DFT results

Crystal & Space group & Case & Method & Remark & Result \\
\hline
Li2Ba2ZrS5 & C2/m & - & r2SCAN & - & energy of formation -2.04 eV/atom \\
Ba4CaTe5 & R-3m & (11-20) surface, 7.2 Å film & HSE06 & - & mean distance to the nearest neighbour 3.356 Å; distance between the film's outermost nuclei 5.009 Å; shortest distance between two atoms 3.120 Å \\
YPdZnGe2 & I-4m2 & Si substituting for Ge, 1 in 10 & rev-vdW-DF2 & - & density of states within about 0.4 eV of the Fermi level 0.226 states/eV per atom \\
In3Ga3P2Sb2As2 & C2 & - & BEEF-vdW & doubtful: it includes the strain energy of another functional's geometry & energy of mixing from In3Ga3P2Sb4 and In3Ga3P2As4 in the C222 structure 7.050 meV/atom \\
InB3N4 (11-20) & P3m1 & 6.9 Å thin film & r2SCAN+SOC & - & ionization energy 5.02 eV \\
Ba2Ti5O9 & P4/mmm & H_i (q = 0) defect, 32-atom supercell, elemental reference states & r2SCAN & - & defect formation energy -0.77 eV \\
ordered Y2CoIn0.5Ga1.5 & Cm & - & PBEsol & - & mean distance from Ga to its 3 nearest neighbours 2.639 Å; mean distance from In to its 3 nearest neighbours 2.623 Å \\
LiH2N & C2/c & sheet, 2 layers & LDA & - & electron affinity 1.90 eV \\
AlB2As3 (100) & I-4m2 & 3.5 Å thin film & r2SCAN & - & electron affinity 3.93 eV \\
InB4Sb5 & Cm & Va_Sb (q = 0) defect (next to 3 B), 30-atom host supercell & HSE06 & - & density of states within about 0.4 eV of the Fermi level 0.125 states/eV per atom \\
LaYRh2Ge4 & C2/m & Pb_Ge defect (site 2 of 3), 1 out of 16 & HSE06 & - & density of states within about 0.4 eV of the Fermi level 0.294 states/eV per atom \\
Au2Al & Cmc21 & - & r2SCAN & - & lattice constant a 3.377 Å; lattice constant b 8.894 Å; lattice constant c 6.883 Å; density 13.52 g/cm³; mean distance to the nearest neighbour 2.657 Å; shortest distance between two atoms 2.615 Å \\
Y3Rh2Au3 & P-62m & - & HISS & - & calculated band gap 0.00 eV \\
LaYO3 & Pmn21 & - & HSE06 & - & energy of mixing from Y2O3 and La2O3 in the Pnma structure 37.72 meV/atom \\
Ni2AuSn2 (11-20) & P3m1 & 6.4 Å thin film & r2SCAN+rVV10 & - & surface energy 1.29 J/m2 \\
La3Sb & Pm-3m & Ge_Sb defect, 1 out of 8 & r2SCAN+SOC & - & density of states within about 0.4 eV of the Fermi level 1.125 states/eV per atom \\
RbNiBr3 & P63/mmc & (10-10) surface, 12.5 Å film & r2SCAN & not the ground state & electron affinity 3.64 eV \\
Lu2Sn2O7 & Fd-3m & Ti substituting for Lu, 1 in 8 & PBEsol & doubtful: the moment doesn't fit the electron count, so bands are partly filled on this k-mesh & net spin moment of the cell 0.889 μB; largest spin moment on one atom 0.639 μB \\
Na2Ge2BiSbTe6 & Cm & - & PET-MAD-S 1.6 (machine-learned potential) & - & bulk modulus 32 GPa \\
perovskite CaIrO3 & - & - & PBEsol & - & energy of formation -1.75 eV/atom \\
ordered Hg0.2Zn0.8S0.6Te0.4 (11-20) & R3m & 6.1 Å thin film & PBEsol+D3(BJ) & - & electron affinity 3.49 eV \\
purple plague (AuAl2) & Fm-3m & Ni_Al defect, 1 out of 16 & r2SCAN & - & density of states within about 0.4 eV of the Fermi level 0.364 states/eV per atom \\
CaMg2Rh & Pnma & - & rev-vdW-DF2 & - & density of states within about 0.4 eV of the Fermi level 0.482 states/eV per atom \\
NiRhF6 & P312 & Va_F (q = 0) defect, 24-atom host supercell & r2SCAN & - & mean outward shift of the defect site's first shell of neighbours 0.111 Å; largest shift of a host atom 0.191 Å \\